Mg-doped GaAs (10^19.8 cm⁻³) grown at 800 °C with an anion share of 0.55 / VASP (PBEsol with hybrid band edges) / log10 p (cm^-3) 19.16 / acceptor depth 0.0203 eV / thermodynamic supersaturation 0.283 eV
Cd-doped GaSe (10^17 cm⁻³) grown at 600 °C with an anion share of 1 / VASP (PBEsol) / log10 p (cm^-3) 16.95 / log₁₀ of the charge carried by compensating defects in e per cm³ 14.76 / log10 dopant solubility [cm^-3] 17.32 / thermodynamic supersaturation -0.0610 eV
AlAs–AlSb alloy (40% AlSb) doped with Zn to 10^18 cm⁻³, grown at 520 °C, anion share 0.5 and a hydrogen partial pressure of 10^−3 bar, with a post-growth anneal at 350 °C / our DFT code (r²SCAN) / log10 p (cm^-3) 17.79 / acceptor depth 0.0637 eV / thermodynamic supersaturation -0.406 eV
niobium-doped WS2 with a dopant concentration of 10^20.17 cm⁻³, annealed at 600 °C after growth at 950 °C, an anion share of 0.6 and a hydrogen partial pressure of 10^−3.5 bar / our DFT code (r²SCAN) (remark: hydrogen from H2 or its compound with the anion, whichever gives it the lower chemical potential) / log10 p (cm^-3) 20.17 / acceptor depth 0.110 eV / log10 dopant solubility [cm^-3] 20.65 / thermodynamic supersaturation -0.296 eV